Calculated properties

| crystal | system | theory | remark | log10(k_forward [s⁻¹]), ZPE included, at 125 °C | log10(k_forward [s⁻¹]), ZPE included, at 400 °C | log10(k_rev/s⁻¹) with zero-point energy correction at 125 °C | log10(k_rev/s⁻¹) with zero-point energy correction at 400 °C |
|---|---|---|---|---|---|---|---|
| a regular Al-O bond near the interface of amorphous Al2O3 on amorphous In3GaZn2O8 | 2.8 Å into the amorphous Al2O3 from interface 2, total charge 0, reaction: among the atoms of Al-O + HF, a step that breaks O-Al, Al-O, Al-O and O-H and forms Al-O, Al-O and O-H | HISS + transition-state theory with a kT/h prefactor | one path at one site in one model; a more direct path may be much lower; more than one step, with one saddle converged; not checked against measurements | 7.3 | 9.8 | -0.3 | 5.3 |